First-principles data

C$_{13}$H$_{13}$FN$_2$OS [P$\bar{1}$, triclinic] / r²SCAN+rVV10 / magnitude of C$_Q$(S) 34.8 MHz / highest ν$_{NQR}$(S) 18.4 MHz / electric field gradient V$_{zz}$ at F 27.2 ×10²¹ V/m² / F-site field-gradient asymmetry parameter 0.17
La$_5$Ru$_2$Ge [I4/mcm, tetragonal] / r2SCAN / magnitude of C$_Q$(Ge) 10.4 MHz / highest ν$_{NQR}$(Ge) 1.73 MHz
V4Mo3Pd [P4/mmm] / r2SCAN / magnitude of C$_Q$(Pd) 5.89 MHz / highest ν$_{NQR}$(Pd) 1.77 MHz
Y3PtAg2In3 [P-62m] / r2SCAN / magnitude of C$_Q$(In) 98.3 MHz / highest ν$_{NQR}$(In) 16.3 MHz
PdCuAu$_2$ [P4/mmm, tetragonal] / r2SCAN / magnitude of C$_Q$(Cu) 2.08 MHz / highest ν$_{NQR}$(Cu) 1.04 MHz
Mg2Ni2Sn [C2/c] / r2SCAN / magnitude of C$_Q$(Ni) 6.07 MHz / highest ν$_{NQR}$(Ni) 3.46 MHz / electric field gradient V$_{zz}$ at Sn -14.6 ×10²¹ V/m² / Sn-site field-gradient asymmetry parameter 0.16
Rb$_2$H$_2$Te [C2/c, monoclinic] / r²SCAN+rVV10 / magnitude of C$_Q$(H) 0.213 MHz / highest ν$_{NQR}$(H) 0.160 MHz / electric field gradient V$_{zz}$ at Te -0.82 ×10²¹ V/m² / Te-site field-gradient asymmetry parameter 0.15
Rb2GeAs2 [Ibam] / r²SCAN+rVV10 / magnitude of C$_Q$(Ge) 3.76 MHz / highest ν$_{NQR}$(Ge) 0.587 MHz / electric field gradient V$_{zz}$ at As -22.5 ×10²¹ V/m² / As-site field-gradient asymmetry parameter 0.74 / magnitude of C$_Q$(As) 169 MHz / highest ν$_{NQR}$(As) 91.8 MHz